Computed values

| crystal | symmetry | theory | E_form [eV/atom] |
|---|---|---|---|
| LiCo3O6 | C2/m | r2SCAN+U | -1.21 |